First-principles data

- PdPt$_6$Zn in P4/mmm, #123: r2SCAN meta-GGA ε′(633 nm) -21, dielectric loss factor ε″ at 633 nm wavelength 22
- YIn$_2$IO$_8$ in Cmmm, #65: HSE06 hybrid DFT calculated minimum vertical gap between the valence and conduction bands 1.87 eV, calculated E$_g$^SOC 1.81 eV, calculated direct band gap with SOC 1.88 eV
- TaCoRhGa in F$\bar{4}$3m, #216: r2SCAN meta-GGA ε′(633 nm) 23, dielectric loss factor ε″ at 633 nm wavelength 17
- FePd$_2$Se$_2$ in Ibam, #72: r2SCAN meta-GGA EFG tensor eigenvalue V$_{zz}$ for Fe -5.29 ×10²¹ V/m², electric field gradient asymmetry η at the iron nucleus 0.70, EFG tensor eigenvalue V$_{zz}$ for Se -6.93 ×10²¹ V/m², electric field gradient asymmetry η at the selenium nucleus 0.33
- C$_6$H$_{22}$Cl$_4$N$_2$Sn in P$\bar{1}$, #2: r2SCAN+rVV10 shifted to the HSE06 gap photon energy at which the direct absorption coefficient reaches 1 μm⁻¹ 5.97 eV, calculated absorption onset relative to the band gap 0.28 eV, photon energy at which the direct absorption coefficient reaches 10 μm⁻¹ 6.36 eV, coefficient of direct absorption for 589 nm light 0.00 per μm, ideal solar cell efficiency for a 0.5 μm thick absorber with direct absorption only 0.0 %
- Ba$_8$SrCa$_2$ in C2/m, #12: r2SCAN meta-GGA EFG tensor eigenvalue V$_{zz}$ for Sr 0.87 ×10²¹ V/m², electric field gradient asymmetry η at the strontium nucleus 0.31, absolute value of the nuclear quadrupole coupling constant of strontium 6.42 MHz, frequency of the uppermost Sr NQR line 1.06 MHz, EFG tensor eigenvalue V$_{zz}$ for Ca 0.52 ×10²¹ V/m², electric field gradient asymmetry η at the calcium nucleus 0.00
- TlCr(PO$_4$)$_2$ in R$\bar{3}$, #148: HSE06 hybrid DFT largest absolute integrated magnetization in any Cr atomic sphere 1.71 μB, largest absolute integrated magnetization in any Tl atomic sphere 0.29 μB, largest absolute integrated magnetization in any O atomic sphere 0.20 μB
- K3PmY2Se6 in C2/m: r2SCAN+rVV10 shifted to the HSE06 gap (remark: 4f levels left out) photon energy at which the direct absorption coefficient reaches 1 μm⁻¹ 3.47 eV, calculated absorption onset relative to the band gap 0.75 eV, photon energy at which the direct absorption coefficient reaches 10 μm⁻¹ 3.58 eV, coefficient of direct absorption for 589 nm light 0.00 per μm, ideal solar cell efficiency for a 0.5 μm thick absorber with direct absorption only 1.2 %
- Hf$_2$ZrPd$_2$Cu$_2$As$_4$ in Pm, #6: r2SCAN meta-GGA avg. Bader charge (Hf) 1.68 e, avg. Bader charge (Zr) 1.55 e, avg. Bader charge (Pd) -0.51 e, avg. Bader charge (Cu) 0.02 e, avg. Bader charge (As) -0.98 e
- Zn$_6$InGa$_6$ in Immm, #71: r2SCAN meta-GGA average volume per atom 17.1 Å3/atom
- RuTl3Cl7 in Cm: r2SCAN+rVV10 Néel transition temperature 35 K, magnetic transition temperature from mean-field theory (MFT) 73 K, Curie-Weiss temperature θ$_{CW}$ -51 K, spin wave (SW) bandwidth W$_{SW}$ 22 meV, fastest spin-wave speed 17 km s⁻¹, lowest magnon propagation speed 4.4 km s⁻¹
- SrAsO3 in P1: r2SCAN meta-GGA single-crystal elastic constant C45 -7.6 GPa, single-crystal elastic constant C46 -0.9 GPa, single-crystal elastic constant C56 5.1 GPa
- RhPtGa$_4$ in P4/mmm, #123: r2SCAN meta-GGA intensity reflection coefficient at 450 nm 39 %, intensity reflection coefficient at 550 nm 62 %, intensity reflection coefficient at 633 nm 82 %, intensity reflection coefficient at 650 nm 84 %
- Fe$_2$SbS$_3$ in Pm, #6: r2SCAN meta-GGA 3p-projected electron count per S site in the occupied bands 4.5, occupied S 3p band centre relative to E$_F$ -4.39 eV
- FePdSb$_4$ in P2/m, #10: r2SCAN meta-GGA magnitude of the Fe spin magnetic moment with spin-orbit coupling 1.49 μB
- PrPdHg in P-62m: r2SCAN meta-GGA average volume per atom 23.2 Å3/atom
- Ba$_2$Pd$_6$As$_3$ in P$\bar{6}$2m, #189: r2SCAN meta-GGA absorption cross section per particle volume (C$_{abs}$/V) for a small sphere immersed in water, 400 to 700 nm 19 μm²/μm³, absorption cross section per particle volume (C$_{abs}$/V) for a small sphere immersed in water, 700 to 1350 nm 5.7 μm²/μm³
- YMg3Co8 in R3m: r2SCAN meta-GGA average volume per atom 13.9 Å3/atom
- Sr$_2$AgAu in Pmc2$_1$, #26: r2SCAN meta-GGA absorption cross section per particle volume (C$_{abs}$/V) for a small sphere immersed in water, 400 to 700 nm 38 μm²/μm³, absorption cross section per particle volume (C$_{abs}$/V) for a small sphere immersed in water, 700 to 1350 nm 6.6 μm²/μm³
- MgPtAu2 in I-4m2: r2SCAN meta-GGA ΔH$_f$ -0.47 eV atom⁻¹
- C$_9$H$_{14}$N$_4$O in P$\bar{1}$, #2: r2SCAN + SOC valence-band spin-splitting energy 0.00 meV, spin-splitting coefficient α$_{VB}$ 0.00 eV Å, spin splitting of the conduction band 0.00 meV, spin-splitting coefficient α$_{CB}$ 0.00 eV Å
- Co2ZnGa in I4/mmm: r2SCAN meta-GGA intensity reflection coefficient at 450 nm 47 %, intensity reflection coefficient at 550 nm 53 %, intensity reflection coefficient at 633 nm 54 %, intensity reflection coefficient at 650 nm 54 %
- LaFeN$_3$ in C2/m, #12: r2SCAN meta-GGA bulk modulus B$_0$ 86 GPa
- C$_{22}$H$_{24}$N$_4$NiO$_8$ in P$\bar{1}$, #2: r2SCAN+rVV10 hydrostatic bulk modulus 17.8 GPa